DFT results

Within transition-state theory on RPBE with r2SCAN+rVV10's prefactor, a single Cu adatom on Al(111) with Ru in a quarter of its top layer (remark: not checked against measurements; a lower site was missed; a lower site may have been missed; the adatom is metastable, as it's lower once it enters or rearranges the surface; the adatom is partly embedded, or the surface buckles under it; the added element's arrangement is assumed) is found to have a rate per path of hopping in the easiest direction (25 °C) of 1.3e+09 s⁻¹, a rate per path of hopping in the easiest direction (100 °C) of 6.7e+09 s⁻¹, a rate per path of hopping in the easiest direction (250 °C) of 4.4e+10 s⁻¹ and a rate per path of hopping in the easiest direction (400 °C) of 1.3e+11 s⁻¹.